Calculated properties

r2SCAN+rVV10 predicts that a surface Ta atom (bonded to H and 10 Ta, and to 2 C of the adsorbate; 0.1 Å above the adsorbate-free surface's top heavy atom) beside intact adsorbed acetylacetone (enol) on pristine tantalum (110) substrate (adsorption density 0.81 nm⁻²) has a bond length Ta-H of 2.22 Å, a shortest bond length Ta-Ta of 2.82 Å, a longest bond length Ta-Ta of 3.51 Å, a shortest bond length Ta-C (to the adsorbate) of 2.23 Å and a longest bond length Ta-C (to the adsorbate) of 2.55 Å.